Calculated properties

PBE0-D3(BJ)/SMD//B3LYP-D4 predicts that aqueous Si–N cleavage of the SiF$_3$-N(SiH$_3$)$_2$ cluster model of SiN_x with water as the reactant and H$_3$PO$_4$ as the promoter (3 additional explicit water molecules, 1 M etchant, associative mechanism) (remark: this method missed its lab check; the change with temperature is unreliable; a lower path may exist; ωB97M-V's Si-N barriers are far below those from measured etch rates) has a log10 of the Eyring rate per bond in s⁻¹ (80 °C, 1 mol/L of etchant) of 5.3 and a log10 of the Eyring rate per bond in s⁻¹ (160 °C, 1 mol/L of etchant) of 4.8.

ωB97M-V/C-PCM//B3LYP-D4 gives the aqueous oxidation of the Si-Si bond of SiH2-SiH2 in the ring SiH2(SiH2)3 (a cluster model of amorphous silicon) by HO2⁻ (3 additional explicit water molecules, 1 M etchant, stepwise oxidation) (remark: this method missed its lab check; the change with temperature is unreliable) a log10 of the Eyring rate per bond in s⁻¹ (80 °C, 1 mol/L of etchant) of 6.5.

PBE0-D3(BJ)/SMD//B3LYP-D4 predicts that Si nitride Si-N bond cleavage by OH⁻ (Si(NH$_2$)$_2$(OH)-NHSiH$_3$ cluster, aqueous phase) (no further explicit waters, etchant at 1 mol/L, associative path) (remark: this method missed its lab check; the change with temperature is unreliable; with so few waters the separated reactants lie too high, so the etchant seems too reactive; ωB97M-V's Si-N barriers are far below those from measured etch rates) has a log10 of the Eyring rate per bond in s⁻¹ (80 °C, 1 mol/L of etchant) of 1.8.

r²SCAN-D4/SMD//B3LYP-D4 predicts that the aqueous cleavage of the Ga-O bond of Ga(OH)F(H2O)-OGa(OH)2(H2O) (a cluster model of Ga2O3) by H2O2 (keeping its O-O bond) (3 further explicit waters, etchant at 1 mol/L, a path on which the metal first binds the new group) (remark: this method missed its lab check; the change with temperature is unreliable; the metal has fewer neighbors than in many solids, so may react far more easily than its film; the metal may hold too few waters; ωB97M-V's barriers on metals are below measured ones; forms with a further bridge, which can be much lower, were left out) has a log10 of the Eyring rate per bond in s⁻¹ (80 °C, 1 mol/L of etchant) of 6.4.

r²SCAN-D4/SMD//B3LYP-D4 gives the aqueous cleavage of the Si-N bond of Si(NHSiH3)3-NH2 (a cluster model of silicon nitride) by water (helped by H2SO4) (3 further explicit waters, etchant at 1 mol/L, its parts already together, associative path) (remark: this method missed its lab check; the change with temperature is unreliable; ωB97M-V's Si-N barriers are far below those from measured etch rates) a log10 of the Eyring rate per bond in s⁻¹ (80 °C, 1 mol/L of preassociated etchant) of 7.1 and a log10 of the Eyring rate per bond in s⁻¹ (160 °C, 1 mol/L of preassociated etchant) of 7.9.

ωB97M-V/C-PCM//B3LYP-D4 predicts that the HF-induced splitting of the Si–N bond in a water-solvated silicon nitride cluster (Si(NHSiH$_3$)$_2$F-NHSiH$_3$) (3 additional explicit water molecules, 1 M etchant, associative mechanism) (remark: this method missed its lab check; the change with temperature is unreliable; ωB97M-V's Si-N barriers are far below those from measured etch rates) has a log10 of the Eyring rate per bond in s⁻¹ (80 °C, 1 mol/L of etchant) of 3.0.

ωB97M-V/C-PCM//B3LYP-D4 predicts that H3O⁺-assisted cleavage of the Nb–O bond by HF in water for the NbO(OH)2-ONbO(OH)2 cluster model of Nb2O5 (reactants plus 3 explicit H2O, preformed etchant complex conc. 1 M, incoming group attaches to the metal first) (remark: this method missed its lab check; the change with temperature is unreliable; the metal has fewer neighbors than in many solids, so may react far more easily than its film; the metal may hold too few waters; ωB97M-V's barriers on metals are below measured ones; forms with a further bridge, which can be much lower, were left out) has a log10 of the Eyring rate per bond in s⁻¹ (80 °C, 1 mol/L of preassociated etchant) of 7.6.

r²SCAN-D4/SMD//B3LYP-D4 predicts that the aqueous cleavage of the W-O bond of WO2(OH)-OWO2OH (a cluster model of WO3) by OH⁻ (no further explicit waters, etchant at 1 mol/L, hydrolysis) (remark: this method missed its lab check; the change with temperature is unreliable; the metal has fewer neighbors than in many solids, so may react far more easily than its film; the metal may hold too few waters; with so few waters the separated reactants lie too high, so the etchant seems too reactive; ωB97M-V's barriers on metals are below measured ones; forms with a further bridge, which can be much lower, were left out) has a log10 of the Eyring rate per bond in s⁻¹ (80 °C, 1 mol/L of etchant) of 10.0.